DFT results

Q: What does HSE06 on r2SCAN geometries give for substitutional O on the N site at a pure-screw threading dislocation (b = c) in AlN [P63mc] (pure screw, b = [0001] along its own line, minimum-energy core found, single defect in a cell 10.0 Å long along the line) (remark: not checked against measurements)?
A: The equilibrium charge state q at the dislocation core for E_F = E_VBM + E_g/2 is 1 e, the equilibrium charge state q in the bulk for E_F = E_VBM + E_g/2 is 1 e, the charge transition level ε(+1/-1) at the dislocation core, relative to the bulk VBM is 3.35 eV and the ε(+1/-1) − E_VBM in the bulk is 5.13 eV.

Task: estimate the HSE06 on r2SCAN geometries result for Na interstitial at an a-type TED in GaN [P63mc] (Burgers vector 1/3⟨11-20⟩, line along [0001], glide plane (1-100), core structure: 8 ring, one defect per 10.4 Å of line) (remark: not checked against measurements).
Answer: equilibrium charge state q at the dislocation core for E_F = E_VBM + E_g/2 1 e, equilibrium charge state q in the bulk for E_F = E_VBM + E_g/2 1 e and charge transition level ε(+1/-1) at the dislocation core, relative to the bulk VBM 2.20 eV

Q: What does DD-PBE0 on r2SCAN geometries give for Ti_i in amorphous Si3N4 (E_F = E_g/2 above the VBM) (remark: not checked against measurements; a learned potential made the glass; no lower charge was tried; the guest binds to a flaw of the glass in some cells)?
A: The stable charge state q is 1 e.

Q: What does HSE06 on r2SCAN geometries give for iridium impurity on a silicon site at a pure-edge Lomer dislocation in Si [Fd-3m] (Burgers vector 1/2⟨110⟩, line along ⟨110⟩, glide plane (001), core structure: 5/7 ring, one defect per 15.4 Å of line) (remark: not checked against measurements; the crystal between the cell's cores is strongly sheared)?
A: The equilibrium charge state q at the dislocation core for E_F = E_VBM + E_g/2 is -1 e, the equilibrium charge state q in the bulk for E_F = E_VBM + E_g/2 is 1 e, the charge transition level ε(+1/-1) at the dislocation core, relative to the bulk VBM is 0.34 eV, the ε(+1/0) − E_VBM in the bulk is 0.61 eV and the ε(0/-1) − E_VBM in the bulk is 0.93 eV.

Task: estimate the HSE06 on r2SCAN geometries result for an extra Pt atom in amorphous Al2O3 (Fermi level at mid-gap) (remark: not checked against measurements; a learned potential made the glass).
Answer: stable charge state q 0.00 e

Q: What does DFT-r2SCAN give for Ni_i in amorphous MgAl2O4 (E_F = E_g/2 above the VBM) (remark: not checked against measurements; a learned potential made the glass)?
A: The stable charge state q is 1 e.

Q: What does r2SCAN+rVV10 on r2SCAN geometries give for Li_i in amorphous GeSe (E_F = E_g/2 above the VBM) (remark: not checked against measurements; a learned potential made the glass)?
A: The stable charge state q is 1 e.

Task: estimate the DFT-r2SCAN result for iron on the gallium sublattice at the Sb-core 90° Shockley partial dislocation in GaSb [F-43m] (Burgers vector 1/6⟨112⟩, line along ⟨110⟩, glide plane (111), core structure: glide set, with the double-period reconstruction, one defect per 17.3 Å of line) (remark: not checked against measurements).
Answer: equilibrium charge state q at the dislocation core for E_F = E_VBM + E_g/2 -1 e, equilibrium charge state q in the bulk for E_F = E_VBM + E_g/2 -1 e and ε(0/-1) − E_VBM in the bulk 0.12 eV

Q: What does HSE06 on r2SCAN geometries give for S_Zn at the perfect screw dislocation in ZnS [F-43m] (Burgers vector 1/2⟨110⟩, line along ⟨110⟩, core structure: shuffle set, in the middle of a six-membered ring, one defect per 15.2 Å of line) (remark: not checked against measurements)?
A: The equilibrium charge state q at the dislocation core for E_F = E_VBM + E_g/2 is -2 e, the equilibrium charge state q in the bulk for E_F = E_VBM + E_g/2 is 0.00 e, the charge transition level ε(+2/+1) at the dislocation core, relative to the bulk VBM is 0.46 eV, the charge transition level ε(+1/0) at the dislocation core, relative to the bulk VBM is 0.54 eV, the charge transition level ε(0/-2) at the dislocation core, relative to the bulk VBM is 1.60 eV and the ε(+2/+1) − E_VBM in the bulk is 0.19 eV.

Q: What does HSE06 on r2SCAN geometries give for substitutional As on the Si site at the Si-core 90° Shockley partial in the basal plane of SiC [P63mc] (4H polytype, Burgers vector 1/3⟨1-100⟩, line along ⟨11-20⟩, glide plane (0001), core structure: glide set, with the single-period reconstruction, one defect per 12.3 Å of line) (remark: not checked against measurements)?
A: The equilibrium charge state q at the dislocation core for E_F = E_VBM + E_g/2 is 1 e, the equilibrium charge state q in the bulk for E_F = E_VBM + E_g/2 is 1 e, the charge transition level ε(+1/0) at the dislocation core, relative to the bulk VBM is 1.82 eV and the charge transition level ε(0/-1) at the dislocation core, relative to the bulk VBM is 2.04 eV.

Task: estimate the HSE06 on r2SCAN geometries result for an extra Rh atom in amorphous Ta3N5 (Fermi level at mid-gap) (remark: not checked against measurements; a learned potential made the glass).
Answer: stable charge state q 3 e

Task: estimate the r2SCAN+rVV10 on r2SCAN geometries result for interstitial Ga in a-SiCN:H with 21 at.% H (E_F = E_g/2 above the VBM) (remark: not checked against measurements; the glass is a bond-switching model; the guest binds to a flaw of the glass in some cells).
Answer: stable charge state q 1 e

Task: estimate the HSE06 on r2SCAN geometries result for a surplus Zn atom in BPSG with three B and two P atoms per 14 Si atoms (E_F = E_g/2 above the VBM) (remark: not checked against measurements; the glass is a bond-switching model; no lower charge was tried).
Answer: stable charge state q 1 e

Q: What does DFT-r2SCAN give for normal-density amorphous SiO2 prepared by bond switching with a single Ir interstitial (E_F = E_g/2 above the VBM) (remark: not checked against measurements; the glass is a bond-switching model)?
A: The stable charge state q is 0.00 e.

Task: estimate the PBEsol on r2SCAN geometries result for Ag_i in amorphous TiO2 (E_F = E_g/2 above the VBM) (remark: not checked against measurements; a learned potential made the glass).
Answer: stable charge state q 1 e

Task: estimate the PBEsol on r2SCAN geometries result for Ir_i in amorphous Nb2O5 (E_F = E_g/2 above the VBM) (remark: not checked against measurements; a learned potential made the glass).
Answer: stable charge state q 3 e